Calculated properties

Q: What does DSH give for GaVO4 (I-4, #82)?
A: The optical absorption threshold at 10 per micron is 8.123 eV, the power reflection coefficient at 589 nm is 4.862 %, the refractive index n (λ = 589 nm) is 1.566, the optical extinction coefficient at a wavelength of 589 nm is 0.000, the refractive index n (λ = 193 nm) is 1.771 and the optical extinction coefficient at a wavelength of 193 nm is 0.000.

Task: estimate the HSE result for RbO (Cmce).
Answer: optical absorption threshold at 10 per micron 4.458 eV, power reflection coefficient at 589 nm 5.811 %, refractive index n (λ = 589 nm) 1.635, optical extinction coefficient at a wavelength of 589 nm 0.000, refractive index n (λ = 193 nm) 1.704 and optical extinction coefficient at a wavelength of 193 nm 0.088

Q: What does HSE give for CaBiSbO4 (C2/m, #12) (2 + 2 superlattice)?
A: The optical absorption threshold at 10 per micron is 4.186 eV, the power reflection coefficient at 589 nm is 15.63 %, the refractive index n (λ = 589 nm) is 2.308, the optical extinction coefficient at a wavelength of 589 nm is 0.000, the refractive index n (λ = 193 nm) is 2.351 and the optical extinction coefficient at a wavelength of 193 nm is 1.252.

Q: What does HSE give for Cs2LaScCd2S6 (Amm2, #38) (2 + 2 superlattice)?
A: The optical absorption threshold at 10 per micron is 3.833 eV, the power reflection coefficient at 589 nm is 14.97 %, the refractive index n (λ = 589 nm) is 2.262, the optical extinction coefficient at a wavelength of 589 nm is 0.000, the refractive index n (λ = 193 nm) is 2.103 and the optical extinction coefficient at a wavelength of 193 nm is 1.244.

Q: What does GGA-PBEsol give for TiGeO4 (P-421m, #113) (2 + 2 superlattice)?
A: The optical absorption threshold at 10 per micron is 2.963 eV, the power reflection coefficient at 589 nm is 21.06 %, the optical extinction coefficient at a wavelength of 589 nm is 0.014 and the refractive index n (λ = 193 nm) is 2.520.

Task: estimate the r²SCAN result for AgAuO2 (P2/m, #10) (1 + 1 superlattice).
Answer: optical absorption threshold at 10 per micron 0.649 eV, power reflection coefficient at 589 nm 37.45 %, refractive index n (λ = 589 nm) 3.103, optical extinction coefficient at a wavelength of 589 nm 1.734, refractive index n (λ = 193 nm) 1.729 and optical extinction coefficient at a wavelength of 193 nm 1.335

Task: estimate the HSEsol result for ordered Mg2Zn0.5Hg0.5As2 (P3m1, #156) (2 + 2 superlattice).
Answer: optical absorption threshold at 10 per micron 1.883 eV, power reflection coefficient at 589 nm 40.96 %, refractive index n (λ = 589 nm) 4.340, optical extinction coefficient at a wavelength of 589 nm 0.943, refractive index n (λ = 193 nm) 1.214 and optical extinction coefficient at a wavelength of 193 nm 2.618

Task: estimate the AM05 result for rutile GeO2.
Answer: optical absorption threshold at 10 per micron 4.068 eV, power reflection coefficient at 589 nm 15.06 %, refractive index n (λ = 589 nm) 2.268, optical extinction coefficient at a wavelength of 589 nm 0.027, refractive index n (λ = 193 nm) 2.349 and optical extinction coefficient at a wavelength of 193 nm 0.535
As measured, it has a refractive index of 2.016 (crystalline, 6-coordinated Ge, at 589 nm, mean over crystal directions if anisotropic).